[PBEsol] SrLiBi in P6_3/mmc: calculated direct gap E_g,dir = 0.648 eV
[r2SCAN] GaAl4As2Bi3 in I-4m2: reciprocal of the direction-averaged inverse hole effective mass = 0.068 m_0, isotropic shear modulus μ (Hill approximation) = 31.78 GPa, aggregate Young's modulus Y (VRH) = 79.76 GPa, C11 = 103.7 GPa, C12 = 19.82 GPa
[HSEsol] ZrIr2Zn in Fm-3m: mean density of states in a window of roughly ±0.2 eV centred on E_F = 0.054 states/eV per atom
[PBEsol] SrPt3Al2 in P6/mmm: min. optical phonon freq. at Γ (imag. as negative) = 46.42 1/cm
[PBEsol] Sr2HfS4 in Pbam, ε_[010] = -0.5%, uniaxial: volume per atom = 24.0 Å³/atom
[HSE06] In2SSe2 in Imm2: electron effective mass = 0.19 m_0
[HSE06] Hf2Pt2ZnHg in C2/m, -0.8% biaxial strain parallel to (001): volume per atom = 17.8 Å³/atom
[r2SCAN] TaRh2Al in P4/mmm (remark: without LO-TO splitting): highest-frequency Γ mode without LO–TO splitting = 340 1/cm
[GAM] Ba4BiTe2Br in I4/mmm (remark: doubtful): direction-averaged optical dielectric constant = 6.997, n_avg (long-wavelength limit, mean over directions) = 2.645
[HSE06] Ca3La3Al2GaSi3 in C2: calculated electronic band gap = 0.00 eV
[PBEsol+DMFT] NbIr2 in I4_1/amd: largest persistent d-electron local moment in the paramagnet = 0.143 μB, largest instantaneous d-electron local moment = 1.754 μB, quasiparticle mass enhancement factor m*/m_b = 1.058
[HSE12s] Li3ClI2 in Imm2, -0.75% biaxial strain parallel to (001): calculated direct gap E_g,dir = 5.258 eV
[MS-B86bl] Si3C in Pmn2_1, -1.5% biaxial strain parallel to (100): volume per atom = 14.6 Å³/atom
[r2SCAN] Ag3AsSe4 in P-43m: a = 5.938 Å, ρ = 5.666 g/cm3, mean nearest-neighbour (NN) spacing = 2.485 Å
[HSE06] CaCd4Zn2 in I4/mmm: min. optical phonon freq. at Γ (imag. as negative) = 47.31 1/cm
[r2SCAN] TiMo4Al3 in I4/mmm (remark: doubtful: the cell is unstable against strain in DFT): C11 = 182.3 GPa, C12 = 266.1 GPa, C13 = 122.1 GPa, C33 = 302.3 GPa, C44 = 82.58 GPa
[HSE06] K4H4TeS3 in P1: formation energy from the elements = -0.63 eV per atom
[r2SCAN] ScGaAlN3 in P-3m1: formation energy from the elements = -1.21 eV per atom
[HSE12s] CoPdNi2N in P4/mmm: volume per atom = 11.6 Å³/atom
[r2SCAN] In2Al2P3Sb in Cm, at the lattice parameters of In2Al2As3Sb: min. optical phonon freq. at Γ (imag. as negative) = 60.53 1/cm
[r²SCAN+D3(BJ)] O1-NiO2 in P-3m1, ε_[1-100] = +0.75%, uniaxial: min. optical phonon freq. at Γ (imag. as negative) = 527.0 1/cm, orientation-averaged phonon thermal conductivity at room temperature = 246.4 W/m·K, phonon thermal conductivity perpendicular to the c-axis at room temperature = 367.5 W/m·K, c-axis κ_lat at room temperature = 4.251 W/m·K, orientation-averaged phonon thermal conductivity at room temperature for isotopically pure material = 298.3 W/m·K
[PET-OMat-S (machine-learned potential)] MgYZn2Pb in I-4m2: bulk modulus B = 55 GPa
[rev-vdW-DF2] CsAgC2 in P4/mmm: formation energy from the elements = 0.34 eV per atom
[r2SCAN] BaZnTe2O7 in Ama2, at 2.5 gigapascals: ε(0) = 13.8